r²SCAN gives an O atom (bonded to 1 In and 2 Ga at 1.84 to 2.40 Å) in amorphous indium-gallium oxide (1:5 In:Ga) (sample 4, generated by quenching, no defect introduced) (remark: such values missed their lab check; a learned potential made the glass) a quadrupole coupling C_Q of ¹⁷O of 5.07 MHz and a field-gradient asymmetry η of 0.28.
HSE06 on r²SCAN geometries gives an O atom (bonded to 1 In and 2 Ga at 1.87 to 2.22 Å) in amorphous indium-gallium oxide (1:2 In:Ga) (sample 3, generated by quenching, no defect introduced) (remark: such values missed their lab check; a learned potential made the glass) a quadrupole coupling C_Q of ¹⁷O of 4.33 MHz.